Computed values

BaNiF₆ (barium hexafluoronickelate(IV)) in R3̄m, no. 166, (112̄0) surface plane, slab thickness = 11.0 Å
functional: LDA+U
remark: doubtful: it includes the strain energy of another functional's geometry
surface energy: 0.35 J m-2

Fe₂Co₃ (0001) in R3̄m, no. 166, slab thickness = 8.1 Å
functional: WC
remark: doubtful: it includes the strain energy of another functional's geometry
surface energy: 2.98 J m-2

half-Heusler NaCdAs (110), slab thickness = 9.2 Å
functional: PET-OMAD-S (machine-learned potential)
surface energy: 0.36 J m-2

LaHfAs₂ (112̄0) in R3̄m, no. 166, slab thickness = 10.0 Å
functional: r2SCAN
surface energy: 1.25 J m-2

BaTiBi₃ (101̄0) in P6₃/mmc, no. 194, slab thickness = 13.0 Å
functional: r2SCAN
surface energy: 0.28 J m-2

MgCd2Se2Te in P3m1, (11-20) surface, 6.6 Å film
functional: HSE06
surface energy: 0.33 J m-2

FePd₅ (010) in Cmmm, no. 65, slab thickness = 17.2 Å
functional: PBEsol
surface energy: 1.80 J m-2

IrRhAl₄ (010) in C2/m, no. 12, slab thickness = 3.6 Å
functional: r²SCAN+SOC
remark: doubtful: it includes the strain energy of another functional's geometry
surface energy: 1.89 J m-2

Y3MnAl3Ge2 in P-62m, (10-10) surface, 17.9 Å film
functional: HISS
remark: not the ground state; doubtful: it includes the strain energy of another functional's geometry
surface energy: 1.28 J m-2

TiMoSi₄ (110) in C2/m, no. 12, slab thickness = 10.1 Å
functional: rev-vdW-DF2
remark: doubtful: it includes the strain energy of another functional's geometry
surface energy: 1.68 J m-2

AgCd₂AlS₄ (100) in I4̄2m, no. 121, slab thickness = 14.3 Å
functional: LDA
remark: doubtful: it includes the strain energy of another functional's geometry
surface energy: 0.79 J m-2

Hf₄AlP (100) in I422, no. 97, slab thickness = 16.3 Å
functional: HSE06
remark: doubtful: it includes the strain energy of another functional's geometry
surface energy: 2.51 J m-2

SrTl in Pm-3m, (110) surface, 17.0 Å film
functional: r2SCAN
surface energy: 0.56 J m-2

NbCoP (101̄0) in P6̄2m, no. 189, slab thickness = 10.4 Å
functional: PET-OMat-S (machine-learned potential)
surface energy: 2.27 J m-2

MnCoGa (100) in I4mm, no. 107, slab thickness = 5.9 Å
functional: HSE06
remark: doubtful: it includes the strain energy of another functional's geometry
surface energy: 1.77 J m-2

CdSnBi₂ (110) in I4̄2d, no. 122, slab thickness = 9.5 Å
functional: r2SCAN
surface energy: 0.35 J m-2

Ti₂TaAl₃ (010) in Cmmm, no. 65, slab thickness = 11.9 Å
functional: PBEsol
surface energy: 1.76 J m-2

LaRhPdSbAs (100) in P4/nmm, no. 129, slab thickness = 8.9 Å
functional: r2SCAN
surface energy: 1.06 J m-2

Pb₄SSe₃ (100) in P2₁/m, no. 11, slab thickness = 8.6 Å
functional: HSE06
surface energy: 0.23 J m-2

Al₂SSe₂ (110) in Imm2, no. 44, slab thickness = 10.8 Å
functional: SCAN
remark: doubtful: it includes the strain energy of another functional's geometry
surface energy: 0.51 J m-2

FeAlGe (001) in P4/nmm, no. 129, slab thickness = 16.4 Å
functional: rev-vdW-DF2
remark: doubtful: it includes the strain energy of another functional's geometry
surface energy: 1.59 J m-2

Ti₃Co (100) in Imm2, no. 44, slab thickness = 7.1 Å
functional: SevenNet-0 (machine-learned potential)
remark: doubtful
surface energy: 2.02 J m-2

millerite (NiS) in R3m, (11-20) surface, 14.1 Å film
functional: PET-OMat-S (machine-learned potential)
surface energy: 0.48 J m-2

LiBa2RuO6 in Fm-3m, (110) surface, 8.5 Å film
functional: r²SCAN+D3(BJ)-ATM
remark: doubtful: it includes the strain energy of another functional's geometry
surface energy: 0.84 J m-2